Calculated properties

[HSE06 hybrid DFT] Sr2Y2P3H (R-3m): calculated minimum direct band gap = 1.52 eV, mass density = 3.81 g/cc, signed distance to the hull of all other phases (positive above) = 74 meV/atom
[r2SCAN meta-GGA] SnTaS2 (P63/mmc): current spin polarization (I_maj − I_min)/(I_maj + I_min) = 0.0 %, smallest principal value of the plasma frequency tensor = 2.52 eV, intraband plasma frequency maximised over crystal directions = 5.03 eV, ρλ figure of merit = 25.8 10⁻¹⁶ Ω m², (ρλ)_min (best transport axis) = 19.6 10⁻¹⁶ Ω m², resistivity × electron MFP, worst axis = 70.9 10⁻¹⁶ Ω m²
[r2SCAN+D3] As₂S₂Ta (R3m): mass density = 6.38 g/cc, signed distance to the hull of all other phases (positive above) = 24 meV/atom, electronic DOS g(EF) = 0.49 per eV per atom
[HSE06 hybrid DFT] O₃Rb₂Sn₂ (R3̄m) (remark: without LO-TO splitting): maximum zone-center phonon frequency (no LO-TO splitting) = 696 1/cm